dibismuth tetroxide (space group P-1), Ru replacing Bi (6-fold site), 1 in 12 | PBEsol | energy of substitution: 0.05 eV
sodium aluminum iodide (space group I-4), (100) slab, 7.1 Å film | HISS+SOC (remark: doubtful: it includes the strain energy of another functional's geometry) | surface energy per unit area: 0.02 J m-2
Cu3LaGe2 (space group P63/mmc), (10-10) slab, 3.5 Å film | PBEsol | surface energy per unit area: 1.38 J m-2
Al6Cu3Ag (space group P3m1), In replacing Al (site 4 of 6), 1 in 24 | r²SCAN | cell length a: 4.186 Å | c lattice constant: 10.22 Å | average distance from the dopant site to its 6 nearest neighbors: 2.636 Å | relative change in mean atomic volume: 1.343 %
Sn2Te2Se (space group R-3m), 2D sheet, 2 layers | r²SCAN | work function φ: 4.84 eV
FeMnGe (space group Pmmn), (010) slab, 9.4 Å film | LDA | near-Fermi-level density of states (DOS, window half-width ≈ 0.2 eV): 0.977 states/eV per atom | spin polarization near the Fermi level: -40.27 % | largest local magnetic moment (spin contribution): 3.378 Bohr magnetons
In6Pt4Ba (space group I-42m), (001) slab, 14.9 Å film | r2SCAN+SOC | work function φ: 4.02 eV
Fe7Mn (space group Cmmm), (100) slab, 5.6 Å film | MEAM (force field) | surface energy per unit area: 2.37 J m-2
NiPd3Fe2, (100)-oriented film, about 12 Å thick ({112} on the underlying tetragonal axes), with Co for the outermost Fe | BLYP | near-Fermi-level density of states (DOS, window half-width ≈ 0.2 eV): 1.175 states/eV per atom | spin polarization near the Fermi level: -74.81 % | largest local magnetic moment (spin contribution): 3.013 Bohr magnetons
Nb5Pd4Au (space group P4/mmm), (110) surface, 7.9 Å film | LDA | work function φ: 4.22 eV
Pb2Lu (space group I4/mmm), (100) slab, 5.8 Å film | LDA (VWN) | near-Fermi-level density of states (DOS, window half-width ≈ 0.2 eV): 1.063 states/eV per atom
Nb15Ta (space group Cmmm), neutral vacant Nb site (site 4 of 7), 32-atom cell | r²SCAN | near-Fermi-level density of states (DOS, window half-width ≈ 0.4 eV): 1.317 states/eV per atom
Al3Ga3N4P2 (space group P3m1), neutral vacant N site (site 3 of 4), 36-atom cell | PBEsol | near-Fermi-level density of states (DOS, window half-width ≈ 0.4 eV): 0.129 states/eV per atom
Nb2Ru (space group P-3m1), (11-20) surface, 6.7 Å film | HSE06 | calculated E_g: 0.00 eV
D022 MoNi3 (space group I4/mmm) | PBEsol | ΔH_f: -0.10 eV atom⁻¹
SnGe2Se2Te (space group Cmc21), (010) surface, 9.1 Å film | N12-SX | calculated E_g: 1.13 eV